Formula; Theory; Remark; Result
a single S adatom on bare wurtzite ZnO(10-10); rev-vdW-DF2; "the same calculation in r2SCAN+rVV10 missed its lab check on barriers; assumes that the spin changes freely along the path"; "hopping diffusion barrier in the easiest direction 1.280 eV; hopping diffusion barrier in the second easiest direction 1.317 eV"
single Sb adatom on H/Ru(0001) (θ_H = 1 ML in fcc hollows); r2SCAN+rVV10; this method missed its lab check on barriers; hopping diffusion barrier in the easiest direction 1.018 eV
individual B atom on an uncovered TaC(100) substrate; rev-vdW-DF2; the same calculation in r2SCAN+rVV10 missed its lab check on barriers; hopping diffusion barrier in the easiest direction 0.321 eV
isolated nickel adatom on the (0001) surface of cobalt subjected to 1.5% tensile biaxial strain; r2SCAN+rVV10; not checked against measurements; hopping diffusion barrier in the easiest direction 0.054 eV
single B adatom on the Pt(111) surface; DFT (PBEsol); the same calculation in r2SCAN+rVV10 missed its lab check on barriers; hopping diffusion barrier in the easiest direction 0.520 eV
a single Al adatom on Cu(111) under 1.5% of biaxial compression; DFT (PBEsol); not checked against measurements; hopping diffusion barrier in the easiest direction 0.046 eV
single Cu adatom on 1.5%-biaxially-tensile-strained monolayer WSe2; rev-vdW-DF2; the same calculation in r2SCAN+rVV10 missed its lab check on barriers; hopping diffusion barrier in the easiest direction 0.159 eV
individual Ag atom on an uncovered RuO2(110) substrate; r2SCAN+rVV10; "this method missed its lab check on barriers; the slab's magnetism may be an artefact"; hopping diffusion barrier in the easiest direction 0.082 eV
isolated titanium adatom on the (110) surface of tungsten subjected to 1.5% tensile biaxial strain; DFT (PBEsol); not checked against measurements; hopping diffusion barrier in the easiest direction 0.491 eV
single Re adatom on one-layer WS2; HSE06//r2SCAN+rVV10; "the same calculation in r2SCAN+rVV10 missed its lab check on barriers; the adatom is metastable, as it's lower once it enters or rearranges the surface; assumes that the spin changes freely along the path"; hopping diffusion barrier in the easiest direction 0.409 eV
a single Ni adatom on 4H-SiC(0001), with one H on each top Si atom; r2SCAN+rVV10; this method missed its lab check on barriers; hopping diffusion barrier in the easiest direction 0.553 eV
single Si adatom on the Al(100) surface; RPBE; the same calculation in r2SCAN+rVV10 missed its lab check on barriers; hopping diffusion barrier in the easiest direction 0.875 eV
single adsorbed W atom on θ-TaN(0001) bearing a full NH layer at the next N positions; rev-vdW-DF2; "the same calculation in r2SCAN+rVV10 missed its lab check on barriers; the search for paths was incomplete; a lower route may have been missed; the adatom is metastable, as it's lower once it enters or rearranges the surface; it may sink or react before it hops; a saddle lies slightly off the traced path; it has partly or wholly broken a bond of the surface; an idealized termination"; hopping diffusion barrier in the easiest direction 2.098 eV
isolated Ni adatom on strained Ta(110) (in-plane ε_xx = ε_yy = −3%); DFT (PBEsol); not checked against measurements; hopping diffusion barrier in the easiest direction 0.472 eV
individual Ni atom on an uncovered TiC(100) substrate; rev-vdW-DF2; the same calculation in r2SCAN+rVV10 missed its lab check on barriers; hopping diffusion barrier in the easiest direction 0.104 eV
Hf adatom on single-layer 1T-HfS2; r2SCAN+rVV10; "this method missed its lab check on barriers; may depend on the cell and k-mesh; assumes that the spin changes freely along the path"; hopping diffusion barrier in the easiest direction 0.823 eV
W/Ru(2 ML)/Rh(111) (single adatom, pseudomorphic film); r2SCAN+rVV10; "not checked against measurements; the slab's magnetism may be an artefact; the added element's arrangement is assumed"; hopping diffusion barrier in the easiest direction 0.667 eV
a single Pt adatom on monolayer 1T-ZrS2; HSE06//r2SCAN+rVV10; the same calculation in r2SCAN+rVV10 missed its lab check on barriers; hopping diffusion barrier in the easiest direction 0.698 eV
single Ir adatom on the Zr(0001) surface; RPBE; "the same calculation in r2SCAN+rVV10 missed its lab check on barriers; the adatom is metastable, as it's lower once it enters or rearranges the surface; the program warned about an electronic state; the slab's magnetism may be an artefact"; hopping diffusion barrier in the easiest direction 0.382 eV
single Cl adatom on bare CoSi2(111), ending in a Si-Co-Si trilayer; RPBE; the same calculation in r2SCAN+rVV10 missed its lab check on barriers; hopping diffusion barrier in the easiest direction 0.179 eV
isolated Pb adatom on NH-terminated TiN(111) (1 ML NH on the sites of the next N layer); rev-vdW-DF2; "the same calculation in r2SCAN+rVV10 missed its lab check on barriers; an idealized termination"; hopping diffusion barrier in the easiest direction 0.340 eV
individual Y atom on an uncovered AlN(10-10) substrate; rev-vdW-DF2; the same calculation in r2SCAN+rVV10 missed its lab check on barriers; "hopping diffusion barrier in the easiest direction 0.739 eV; hopping diffusion barrier in the second easiest direction 2.618 eV"
Cl adatom on single-layer 1T-PtSe2; HSE06//r2SCAN+rVV10; the same calculation in r2SCAN+rVV10 missed its lab check on barriers; hopping diffusion barrier in the easiest direction 0.441 eV
single H adatom on the Ir(110) surface; r2SCAN+rVV10; "this method missed its lab check on barriers; the program warned about an electronic state; the slab's magnetism may be an artefact"; "hopping diffusion barrier in the easiest direction 0.127 eV; hopping diffusion barrier in the second easiest direction 0.424 eV"
individual C atom on an uncovered GaAs(110) substrate; DFT (PBEsol); "the same calculation in r2SCAN+rVV10 missed its lab check on barriers; the adatom is metastable, as it's lower once it enters or rearranges the surface; it may sink or react before it hops; assumes that the spin changes freely along the path"; "hopping diffusion barrier in the easiest direction 1.082 eV; hopping diffusion barrier in the second easiest direction 2.423 eV"
Ir on C(111) diamond fully capped with H (one per top C atom), single-adatom limit; rev-vdW-DF2; "the same calculation in r2SCAN+rVV10 missed its lab check on barriers; it has partly or wholly broken a bond of the surface"; hopping diffusion barrier in the easiest direction 1.132 eV
isolated Pt adatom on clean m-HfO2(-111); HSE06//r2SCAN+rVV10; "the same calculation in r2SCAN+rVV10 missed its lab check on barriers; the adatom is metastable, as it's lower once it enters or rearranges the surface"; hopping diffusion barrier in the easiest direction 0.920 eV
a single C adatom on Fe(100); RPBE; the same calculation in r2SCAN+rVV10 missed its lab check on barriers; hopping diffusion barrier in the easiest direction 1.222 eV
Ag₁ on hydroxylated α-Al2O3(0001) (15.3 bridging OH nm⁻²); r2SCAN+rVV10; this method missed its lab check on barriers; "hopping diffusion barrier in the easiest direction 0.185 eV; hopping diffusion barrier in the second easiest direction 0.376 eV"
isolated S adatom on clean β-Si3N4(0001); DFT (PBEsol); "the same calculation in r2SCAN+rVV10 missed its lab check on barriers; a lower route may have been missed; the adatom is metastable, as it's lower once it enters or rearranges the surface; it may sink or react before it hops; the surface is metastable, as it has a lower form"; hopping diffusion barrier in the easiest direction 2.048 eV
single Ag adatom on 1.5%-biaxially-tensile-strained monolayer MoS2; r2SCAN+rVV10; this method missed its lab check on barriers; hopping diffusion barrier in the easiest direction 0.073 eV
single Si adatom on α-quartz SiO2(0001) with 9.7 geminal silanols per nm²; DFT (PBEsol); "the same calculation in r2SCAN+rVV10 missed its lab check on barriers; the adatom is only metastable, as it can react with the surface"; hopping diffusion barrier in the easiest direction 0.768 eV